DFT results

Crystal; Symmetry; System; Theory; Remark; Result
InSb3STe5; No. 8; -; PET-OMAD-S+D3(BJ) (machine-learned potential); -; "Hill-averaged shear modulus GH 20.79 GPa; VRH Young's modulus 54.66 GPa; Poisson's ratio from the Hill-averaged bulk and shear moduli 0.314"
Sr2CaAg3; P-3m1; (11-20) surface, 8.0 Å film; r2SCAN+D3(BJ); -; surface energy per unit area 0.73 J/m2
Co2TiO4; Imma; -; PBEsol+DMFT; not the ground state; "largest persistent d-electron local moment in the paramagnet 2.860 Bohr magnetons; largest instantaneous d-shell magnetic moment 2.886 Bohr magnetons"
Co3AuSb12; No. 148; neutral Co-site vacancy, 32-atom cell; DFT (r2SCAN); -; density of electronic states g(E) within roughly 0.4 eV on either side of the Fermi level 0.366 states/eV per atom
CoMgIn3; No. 221; -; DFT-PBEsol; -; "density of electronic states g(E) within roughly 0.4 eV on either side of the Fermi level 0.508 states/eV per atom; maximum zone-centre vibrational frequency of the computational cell 296.4 1/cm; Hill-averaged shear modulus GH 14.19 GPa; VRH Young's modulus 39.27 GPa; single-crystal elastic constant C11 143.5 GPa; single-crystal elastic constant C12 12.80 GPa"
YZr4O9; No. 1; neutral O-site vacancy (site 2 of 9), 28-atom cell, from the pure elements; r2SCAN+D3(BJ)-ATM; -; formation energy E_f 5.74 eV
Fe3Pt2Pd; -; film, in (101) orientation,, about 10 Å thick ({301} on the underlying tetragonal axes), with Ag for the outermost Pt; v2-sregTM; -; net spin moment 1.64 Bohr magnetons per atom
CaNbB4; P6/mmm; (11-20) surface, 4.6 Å film; HSE12s; doubtful; density of electronic states g(E) within roughly 0.2 eV on either side of the Fermi level 0.219 states/eV per atom
Mn4As6S3; No. 160; P-on-As substitution (site 2 of 4), 1 in 12; DFT (r2SCAN); -; energy of substitution -0.29 eV
SrTlO2Br; No. 11; (0 1 0)-oriented surface, 8.7 Å film; hybrid DFT (HSE06); -; calculated Eg^dir 3.510 eV
Sr2Pd4CuGe3; No. 21; Au-on-Pd substitution (site 2 of 3), 1 in 12; DFT-PBEsol; -; energy of substitution 0.55 eV
Pt4ZnAl3; No. 139; -; DFT (r2SCAN); -; calculated band-gap energy 0.00 eV
MgMo4Ir5; P4/mmm; (110) surface, 7.8 Å film; DFT (LDA); -; work function Φ 4.58 eV
Ti4Co; No. 87; (1 0 0)-oriented surface, 7.0 Å film; hybrid DFT (HSE06); -; density of electronic states g(E) within roughly 0.2 eV on either side of the Fermi level 0.649 states/eV per atom
Ge2SeTe; No. 11; 2D form, 2 layers; hybrid DFT (HSE06); -; electron affinity (EA) 3.69 eV
Mg2SnGeN4; Pmn21; -; hybrid DFT (HSE06); -; "calculated widest DOS gap near the Fermi level EF 2.784 eV; calculated highest occupied to lowest unoccupied eigenvalue gap 2.784 eV"
Fe3As; No. 221; (1 1 1)-oriented surface, 6.2 Å film; HSEsol; doubtful: it includes the strain energy of another functional's geometry; surface energy per unit area 1.55 J/m2
Sc6Sb3AsSe2; No. 12; neutral Se-on-Sc antisite (site 1 of 2), 36-atom cell; DFT-PBEsol; -; density of electronic states g(E) within roughly 0.4 eV on either side of the Fermi level 0.417 states/eV per atom
rock-salt ScS; No. 225; Gd-on-Sc substitution, 1 in 16; DFT-PBEsol; -; energy of substitution -0.16 eV
Ca3Ti5SbO12; No. 8; middle pair; hybrid DFT (HSE06); -; density of electronic states g(E) within roughly 0.4 eV on either side of the Fermi level 0.155 states/eV per atom
PdSeI2; P-1; (100) surface, 12.3 Å film; DFT-PBEsol; -; electron affinity (EA) 5.20 eV
La7In; No. 225; neutral In-site vacancy, 32-atom cell; DFT-PBEsol; -; density of electronic states g(E) within roughly 0.4 eV on either side of the Fermi level 1.328 states/eV per atom
Cs2AgCuBr6; I4/mmm; Ba substituting for Cs, 12.5% Ba; DFT (r2SCAN); -; "lattice parameter a 7.505 angstrom; unit cell dimension c 11.22 angstrom; average bond length at the dopant site (12 nearest neighbors) 3.680 angstrom; relative variation of the volume per atom -1.640 %"
Cd2ZnS2Te; No. 8; -; HISS+SOC; -; calculated band-gap energy 1.74 eV
LaRhGa; No. 129; neutral interstitial H, 24-atom cell; DFT (r2SCAN); -; density of electronic states g(E) within roughly 0.4 eV on either side of the Fermi level 0.632 states/eV per atom
La5Ga2Sn; No. 140; neutral Ga-on-Sn antisite, 32-atom cell, from the pure elements; DFT-PBEsol; -; formation energy E_f 0.78 eV
RbMgMnCl6; No. 5; (1 0 0)-oriented surface, 13.0 Å film; MS1; -; E_vac − E_VBM 7.06 eV
MgSnAt4; No. 12; 2D form, 1 layer; DFT (LDA); -; E_vac − E_VBM 5.46 eV
wolframite-type MgWO4; P2/c; V substituting for Mg, 1 in 4; DFT (r2SCAN); -; "M_tot per cell 3 Bohr magnetons; largest local magnetic moment (spin contribution) 2.368 Bohr magnetons"
CuPb2; No. 225; -; DFT (r2SCAN); doubtful; density of electronic states g(E) within roughly 0.4 eV on either side of the Fermi level 0.577 states/eV per atom
PtPd2Te6; No. 148; (10-11)-oriented surface, 11.3 Å film; DFT-PBEsol; -; density of electronic states g(E) within roughly 0.2 eV on either side of the Fermi level 0.434 states/eV per atom
Ba2CN2I2; No. 12; (0 1 0)-oriented surface, 9.5 Å film; hybrid DFT (HSE06); -; electron affinity (EA) 1.49 eV